With HSE06 on r2SCAN geometries, we obtain for an O atom (bonded to 2 Ga and 1 Zn; 3.70 Å from the defect) at an O vacancy (charge 0; the missing O was bonded to 2 Ga and 2 Zn; nearest metals Ga at 1.5 Å, Ga at 1.7 Å, Zn at 2.5 Å, Zn at 2.6 Å and Ga at 3.3 Å) in Ga-Zn-O in the amorphous phase (Ga:Zn at. ratio 5:1) (remark: such values missed their lab check; a learned potential made the glass) a C_Q(¹⁷O) of 4.48 MHz.